Calculated properties

bilayer α-In2Se3 (tetrahedral sides facing away from each other) sliding from AbBcA BaCcB to AbBcA CbAaC stacking, at +1% biaxial strain, sites lettered from the bottom, anions in capitals
functional: rev-vdW-DF2
remark: not checked against measurements; sensitive to the choice of valence shells; a change to the β form may be easier than sliding
activation energy for interlayer sliding: 25.52 meV per unit cell
activation energy per unit area for layer sliding: 1.755 meV/Å^2